Relaxed structures from a DFT study of SiH2I adsorbed on Co/Si-terminated CoSi(100) precovered with 1.3 iPr-amd per nm²

They can include metastable forms and reference structures, such as a clean host or a free molecule. Learned potentials proposed many of the starting structures, and made any amorphous part.

A slab (C16Co64H36IN4Si65), relaxed in rev-vdW-DF2 with the first 64 atoms held:
186
Lattice="12.4992 0 0 0 12.4992 0 0 0 25" pbc="T T F"
Co 0 2.219 6
Co 6.25 2.219 6
Co 3.125 5.344 6
Co 9.374 5.344 6
Co 0 8.469 6
Co 6.25 8.469 6
Co 3.125 11.594 6
Co 9.374 11.594 6
Si 0.983 0 6.055
Si 7.232 0 6.055
Si 4.107 3.125 6.055
Si 10.357 3.125 6.055
Si 0.983 6.25 6.055
Si 7.232 6.25 6.055
Si 4.107 9.374 6.055
Si 10.357 9.374 6.055
Si 4.687 0.58 6.874
Si 10.937 0.58 6.874
Co 2.468 1.562 6.929
Co 8.718 1.562 6.929
Si 1.562 3.704 6.874
Si 7.812 3.704 6.874
Co 5.593 4.687 6.929
Co 11.842 4.687 6.929
Si 4.687 6.829 6.874
Si 10.937 6.829 6.874
Co 2.468 7.812 6.929
Co 8.718 7.812 6.929
Si 1.562 9.954 6.874
Si 7.812 9.954 6.874
Co 5.593 10.937 6.929
Co 11.842 10.937 6.929
Co 4.687 2.468 8.21
Co 10.937 2.468 8.21
Co 1.562 5.593 8.21
Co 7.812 5.593 8.21
Co 4.687 8.718 8.21
Co 10.937 8.718 8.21
Co 1.562 11.842 8.21
Co 7.812 11.842 8.21
Si 0.58 1.562 8.264
Si 6.829 1.562 8.264
Si 3.704 4.687 8.264
Si 9.954 4.687 8.264
Si 0.58 7.812 8.264
Si 6.829 7.812 8.264
Si 3.704 10.937 8.264
Si 9.954 10.937 8.264
Co 5.344 0 9.139
Co 11.594 0 9.139
Si 3.125 0.983 9.084
Si 9.374 0.983 9.084
Co 2.219 3.125 9.139
Co 8.469 3.125 9.139
Si 0 4.107 9.084
Si 6.25 4.107 9.084
Co 5.344 6.25 9.139
Co 11.594 6.25 9.139
Si 3.125 7.232 9.084
Si 9.374 7.232 9.084
Co 2.219 9.374 9.139
Co 8.469 9.374 9.139
Si 0 10.357 9.084
Si 6.25 10.357 9.084
Co 0.016 2.211 10.43
Co 6.255 2.221 10.421
Co 3.137 5.344 10.425
Co 9.391 5.353 10.423
Co 0.004 8.463 10.442
Co 6.259 8.469 10.424
Co 3.142 11.6 10.424
Co 9.385 11.581 10.41
Si 0.994 0.006 10.497
Si 7.227 0.001 10.465
Si 4.101 3.12 10.496
Si 10.361 3.121 10.484
Si 0.991 6.244 10.498
Si 7.23 6.255 10.485
Si 4.111 9.369 10.498
Si 10.363 9.36 10.499
Si 4.697 0.56 11.334
Si 10.96 0.573 11.309
Co 2.484 1.527 11.349
Co 8.729 1.531 11.275
Si 1.569 3.698 11.298
Si 7.817 3.682 11.287
Co 5.583 4.686 11.34
Co 11.853 4.664 11.295
Si 4.704 6.809 11.334
Si 10.949 6.829 11.311
Co 2.505 7.766 11.328
Co 8.736 7.799 11.347
Si 7.816 9.93 11.299
Si 1.593 9.959 11.273
Co 5.594 10.937 11.338
Co 11.87 10.92 11.323
Co 4.695 2.455 12.6
Co 10.97 2.481 12.61
Co 1.621 5.624 12.627
Co 7.833 5.567 12.58
Co 4.719 8.713 12.61
Co 7.834 11.846 12.563
Co 1.646 11.889 12.626
Co 11.026 8.763 12.723
Si 9.931 10.966 12.686
Si 6.831 1.522 12.795
Si 0.641 7.775 12.802
Si 6.835 7.759 12.824
Si 0.583 1.514 12.862
Si 9.986 4.631 12.859
Si 3.732 4.677 12.87
Si 3.753 10.949 12.878
Co 2.244 9.344 13.33
Si 9.427 0.947 13.414
Co 8.443 3.042 13.395
Co 2.193 3.086 13.379
Si 6.316 3.993 13.445
Si 0.077 4.074 13.431
Co 11.57 6.207 13.412
Si 9.415 7.057 13.433
Si 0.17 10.301 13.42
Si 6.328 10.254 13.447
Co 8.496 9.306 13.506
Co 11.542 12.385 13.484
Co 5.366 6.13 13.568
Si 3.254 7.177 13.631
Co 5.404 12.38 13.559
Si 3.266 0.927 13.651
Si 10.274 9.061 14.833
H 8.607 9.545 15.066
H 1.176 7.675 15.226
H 7.313 5.998 15.319
H 7.41 12.12 15.271
N 5.479 0.266 15.448
N 3.259 0.931 15.49
H 1.222 1.035 15.454
N 5.323 6.41 15.485
N 3.111 7.096 15.461
H 2.111 3.355 15.63
I 11.087 11.495 15.94
C 4.463 0.791 16.116
H 7.515 1.993 16.105
C 1.831 7.5 16.098
H 10.551 8.293 16.09
C 6.779 12.441 16.113
C 2.001 1.258 16.206
H 1.036 5.495 16.216
C 6.625 6.136 16.166
C 4.254 6.822 16.151
H 2.422 9.586 16.202
H 6.207 4.015 16.254
H 7.092 8.243 16.428
C 1.853 2.747 16.525
H 6.127 10.406 16.478
C 7.558 1.101 16.749
H 8.614 0.798 16.816
H 0.806 2.974 16.782
C 1.874 8.852 16.819
C 6.622 4.799 16.907
C 1.132 6.376 16.866
H 0.846 9.226 16.942
C 7.227 7.295 16.968
C 6.644 11.215 17.019
H 1.758 11.775 17.048
H 0.116 6.708 17.135
H 8.312 7.123 17.059
H 7.656 4.513 17.159
H 2.495 3.097 17.347
H 7.647 10.854 17.299
C 1.686 0.321 17.378
H 5.284 2.252 17.426
C 4.652 1.356 17.503
C 4.284 7.061 17.64
H 0.651 0.497 17.701
H 7.228 1.371 17.76
H 6.038 4.811 17.84
H 1.638 6.069 17.793
H 4.595 8.098 17.843
H 2.338 8.816 17.814
H 6.086 11.417 17.945
H 3.716 1.66 17.963
H 6.826 7.404 17.984
H 4.987 6.394 18.14
H 3.301 6.915 18.089
H 5.153 0.651 18.175
H 2.33 0.452 18.256

A slab (C16Co64H36IN4Si65), relaxed in rev-vdW-DF2 with the first 64 atoms held:
186
Lattice="12.4992 0 0 0 12.4992 0 0 0 25" pbc="T T F"
Co 0 2.219 6
Co 6.25 2.219 6
Co 3.125 5.344 6
Co 9.374 5.344 6
Co 0 8.469 6
Co 6.25 8.469 6
Co 3.125 11.594 6
Co 9.374 11.594 6
Si 0.983 0 6.055
Si 7.232 0 6.055
Si 4.107 3.125 6.055
Si 10.357 3.125 6.055
Si 0.983 6.25 6.055
Si 7.232 6.25 6.055
Si 4.107 9.374 6.055
Si 10.357 9.374 6.055
Si 4.687 0.58 6.874
Si 10.937 0.58 6.874
Co 2.468 1.562 6.929
Co 8.718 1.562 6.929
Si 1.562 3.704 6.874
Si 7.812 3.704 6.874
Co 5.593 4.687 6.929
Co 11.842 4.687 6.929
Si 4.687 6.829 6.874
Si 10.937 6.829 6.874
Co 2.468 7.812 6.929
Co 8.718 7.812 6.929
Si 1.562 9.954 6.874
Si 7.812 9.954 6.874
Co 5.593 10.937 6.929
Co 11.842 10.937 6.929
Co 4.687 2.468 8.21
Co 10.937 2.468 8.21
Co 1.562 5.593 8.21
Co 7.812 5.593 8.21
Co 4.687 8.718 8.21
Co 10.937 8.718 8.21
Co 1.562 11.842 8.21
Co 7.812 11.842 8.21
Si 0.58 1.562 8.264
Si 6.829 1.562 8.264
Si 3.704 4.687 8.264
Si 9.954 4.687 8.264
Si 0.58 7.812 8.264
Si 6.829 7.812 8.264
Si 3.704 10.937 8.264
Si 9.954 10.937 8.264
Co 5.344 0 9.139
Co 11.594 0 9.139
Si 3.125 0.983 9.084
Si 9.374 0.983 9.084
Co 2.219 3.125 9.139
Co 8.469 3.125 9.139
Si 0 4.107 9.084
Si 6.25 4.107 9.084
Co 5.344 6.25 9.139
Co 11.594 6.25 9.139
Si 3.125 7.232 9.084
Si 9.374 7.232 9.084
Co 2.219 9.374 9.139
Co 8.469 9.374 9.139
Si 0 10.357 9.084
Si 6.25 10.357 9.084
Co 0.013 2.209 10.429
Co 6.257 2.218 10.419
Co 3.136 5.345 10.429
Co 9.393 5.353 10.422
Co 0.002 8.462 10.442
Co 6.261 8.47 10.421
Co 3.142 11.599 10.427
Co 9.382 11.58 10.411
Si 0.995 0.004 10.498
Si 7.226 0.001 10.467
Si 4.101 3.12 10.489
Si 10.36 3.122 10.485
Si 0.992 6.244 10.503
Si 7.232 6.254 10.482
Si 4.111 9.369 10.492
Si 10.362 9.361 10.498
Si 4.701 0.559 11.332
Si 10.953 0.575 11.31
Co 8.728 1.527 11.281
Si 1.562 3.706 11.294
Si 7.821 3.676 11.285
Co 5.587 4.682 11.333
Co 11.852 4.669 11.296
Si 4.711 6.806 11.33
Si 10.947 6.832 11.312
Co 2.507 7.767 11.337
Co 8.735 7.8 11.347
Si 7.817 9.931 11.297
Si 1.592 9.96 11.276
Co 5.592 10.937 11.337
Co 11.864 10.922 11.318
Co 2.485 1.525 11.353
Co 4.702 2.458 12.588
Co 10.965 2.484 12.613
Co 1.627 5.633 12.647
Co 7.836 5.562 12.573
Co 4.722 8.711 12.6
Co 7.83 11.843 12.57
Co 1.647 11.89 12.633
Co 11.021 8.767 12.726
Si 9.928 10.969 12.691
Si 0.567 1.506 12.836
Si 6.832 1.509 12.817
Si 0.627 7.768 12.79
Si 6.838 7.751 12.83
Si 9.986 4.632 12.86
Si 3.73 4.671 12.858
Si 3.745 10.935 12.875
Co 2.223 9.329 13.341
Si 9.425 0.945 13.428
Co 8.444 3.039 13.396
Co 2.171 3.08 13.36
Si 6.324 3.978 13.43
Si 0.067 4.087 13.437
Co 11.563 6.214 13.423
Si 9.408 7.056 13.432
Si 6.326 10.242 13.433
Si 0.155 10.312 13.408
Co 8.492 9.306 13.507
Co 11.539 12.387 13.489
Si 3.299 0.948 13.64
Co 5.389 6.104 13.561
Si 3.307 7.176 13.631
Co 5.397 12.364 13.573
Si 10.265 9.049 14.836
H 1.741 2.377 15.142
H 1.663 8.489 15.139
H 8.599 9.543 15.068
H 7.34 5.801 15.328
H 7.32 11.927 15.36
N 5.393 0.099 15.497
N 3.294 1.081 15.466
N 5.379 6.332 15.491
N 3.252 7.243 15.462
H 3.799 3.712 15.793
C 2.361 2.088 16.039
H 0.685 6.467 16.013
I 11.147 11.459 15.959
C 2.158 8.058 16.052
H 10.513 8.276 16.093
C 4.362 0.592 16.162
H 6.156 3.82 16.199
C 6.651 5.941 16.174
C 4.346 6.823 16.155
C 6.641 12.161 16.194
H 7.473 1.655 16.265
H 6.018 10.088 16.326
H 3.457 9.777 16.37
C 3.031 3.386 16.509
H 7.24 8.006 16.509
H 2.268 4.179 16.565
H 0.989 0.552 16.732
C 1.066 7.222 16.72
H 1.759 10.018 16.844
C 7.35 0.796 16.942
C 6.585 4.58 16.872
C 2.59 9.295 16.851
C 1.334 1.55 17.035
C 7.306 7.036 17.023
H 0.228 7.873 17.013
C 6.495 10.848 16.968
H 0.459 2.219 17.052
H 7.607 4.257 17.127
H 8.376 6.795 17.13
H 8.357 0.453 17.229
H 7.497 10.476 17.236
H 3.49 3.299 17.506
H 1.418 6.699 17.622
C 4.251 0.559 17.667
C 4.339 6.941 17.66
H 6.838 1.144 17.85
H 5.993 4.583 17.799
H 2.834 9.078 17.9
H 5.906 10.927 17.892
H 3.421 12.386 17.937
H 6.889 7.138 18.034
H 4.759 7.905 17.981
H 5.155 0.193 18.146
H 1.73 1.496 18.059
H 4.022 1.546 18.083
H 4.933 6.146 18.116
H 3.321 6.869 18.052

A slab (C16Co64H36IN4Si65), relaxed in rev-vdW-DF2 with the first 64 atoms held:
186
Lattice="12.4992 0 0 0 12.4992 0 0 0 25" pbc="T T F"
Co 0 2.219 6
Co 6.25 2.219 6
Co 3.125 5.344 6
Co 9.374 5.344 6
Co 0 8.469 6
Co 6.25 8.469 6
Co 3.125 11.594 6
Co 9.374 11.594 6
Si 0.983 0 6.055
Si 7.232 0 6.055
Si 4.107 3.125 6.055
Si 10.357 3.125 6.055
Si 0.983 6.25 6.055
Si 7.232 6.25 6.055
Si 4.107 9.374 6.055
Si 10.357 9.374 6.055
Si 4.687 0.58 6.874
Si 10.937 0.58 6.874
Co 2.468 1.562 6.929
Co 8.718 1.562 6.929
Si 1.562 3.704 6.874
Si 7.812 3.704 6.874
Co 5.593 4.687 6.929
Co 11.842 4.687 6.929
Si 4.687 6.829 6.874
Si 10.937 6.829 6.874
Co 2.468 7.812 6.929
Co 8.718 7.812 6.929
Si 1.562 9.954 6.874
Si 7.812 9.954 6.874
Co 5.593 10.937 6.929
Co 11.842 10.937 6.929
Co 4.687 2.468 8.21
Co 10.937 2.468 8.21
Co 1.562 5.593 8.21
Co 7.812 5.593 8.21
Co 4.687 8.718 8.21
Co 10.937 8.718 8.21
Co 1.562 11.842 8.21
Co 7.812 11.842 8.21
Si 0.58 1.562 8.264
Si 6.829 1.562 8.264
Si 3.704 4.687 8.264
Si 9.954 4.687 8.264
Si 0.58 7.812 8.264
Si 6.829 7.812 8.264
Si 3.704 10.937 8.264
Si 9.954 10.937 8.264
Co 5.344 0 9.139
Co 11.594 0 9.139
Si 3.125 0.983 9.084
Si 9.374 0.983 9.084
Co 2.219 3.125 9.139
Co 8.469 3.125 9.139
Si 0 4.107 9.084
Si 6.25 4.107 9.084
Co 5.344 6.25 9.139
Co 11.594 6.25 9.139
Si 3.125 7.232 9.084
Si 9.374 7.232 9.084
Co 2.219 9.374 9.139
Co 8.469 9.374 9.139
Si 0 10.357 9.084
Si 6.25 10.357 9.084
Co 0.013 2.208 10.429
Co 6.258 2.219 10.419
Co 3.136 5.346 10.429
Co 9.393 5.353 10.422
Co 0.003 8.462 10.442
Co 6.261 8.469 10.421
Co 3.141 11.599 10.428
Co 9.382 11.58 10.411
Si 0.995 0.004 10.499
Si 7.226 0.001 10.467
Si 4.101 3.121 10.489
Si 10.361 3.122 10.485
Si 0.993 6.244 10.504
Si 7.232 6.254 10.482
Si 4.111 9.37 10.492
Si 10.362 9.361 10.498
Si 4.701 0.557 11.333
Si 10.954 0.574 11.311
Co 8.729 1.527 11.281
Si 1.562 3.707 11.293
Si 7.821 3.676 11.285
Co 5.587 4.683 11.335
Co 11.852 4.669 11.295
Si 4.711 6.806 11.331
Si 10.948 6.831 11.312
Co 2.507 7.767 11.338
Co 8.735 7.799 11.345
Si 7.817 9.93 11.297
Si 1.593 9.961 11.277
Co 5.591 10.937 11.338
Co 11.865 10.922 11.318
Co 2.485 1.525 11.354
Co 4.702 2.458 12.586
Co 10.965 2.484 12.614
Co 1.629 5.633 12.648
Co 7.835 5.561 12.572
Co 4.722 8.712 12.599
Co 7.83 11.843 12.568
Co 1.649 11.893 12.639
Co 11.021 8.767 12.726
Si 9.928 10.969 12.691
Si 0.568 1.506 12.838
Si 6.832 1.51 12.814
Si 0.627 7.767 12.791
Si 6.838 7.752 12.829
Si 9.986 4.632 12.859
Si 3.732 4.672 12.865
Si 3.746 10.935 12.88
Co 2.222 9.33 13.342
Si 9.424 0.945 13.428
Co 8.444 3.039 13.396
Co 2.174 3.079 13.357
Si 6.323 3.978 13.431
Si 0.069 4.087 13.434
Co 11.563 6.213 13.422
Si 9.408 7.054 13.43
Si 6.327 10.243 13.435
Si 0.155 10.313 13.407
Co 8.493 9.305 13.505
Co 11.538 12.386 13.49
Si 3.304 0.947 13.643
Co 5.391 6.105 13.563
Si 3.309 7.178 13.632
Co 5.398 12.364 13.574
Si 10.263 9.046 14.835
H 1.799 2.459 15.099
H 1.683 8.519 15.132
H 8.596 9.538 15.066
H 7.345 5.812 15.332
H 7.346 11.968 15.336
N 5.43 0.158 15.49
N 3.336 1.148 15.47
N 5.383 6.34 15.493
N 3.258 7.256 15.463
C 2.372 2.14 16.02
H 3.819 3.771 15.953
H 0.685 6.51 16.018
C 2.174 8.087 16.049
I 11.142 11.446 15.959
H 10.509 8.27 16.091
C 4.435 0.726 16.154
H 6.176 3.83 16.197
C 6.655 5.952 16.177
C 4.351 6.835 16.157
C 6.677 12.201 16.177
H 6.021 10.133 16.273
H 7.456 1.717 16.384
H 3.488 9.796 16.36
H 0.971 0.566 16.533
H 7.232 8.019 16.517
C 2.985 3.426 16.582
H 2.215 4.214 16.573
C 1.072 7.268 16.718
C 2.619 9.322 16.842
H 1.794 10.052 16.835
C 1.277 1.55 16.909
H 0.395 2.211 16.892
C 6.591 4.592 16.876
C 6.496 10.88 16.93
C 7.427 0.782 16.965
C 7.308 7.048 17.027
H 0.239 7.929 17.003
H 8.467 0.446 17.099
H 7.612 4.276 17.143
H 8.379 6.814 17.128
H 7.484 10.491 17.222
C 4.471 0.932 17.649
H 3.333 3.313 17.619
H 1.416 6.75 17.627
C 4.343 6.955 17.662
H 5.988 4.592 17.796
H 5.885 10.965 17.841
H 4.963 1.882 17.903
H 2.86 9.105 17.892
H 7.017 0.994 17.96
H 1.587 1.448 17.96
H 6.894 7.143 18.04
H 4.769 7.917 17.982
H 5.024 0.131 18.143
H 3.459 0.947 18.06
H 4.933 6.158 18.119
H 3.325 6.889 18.052
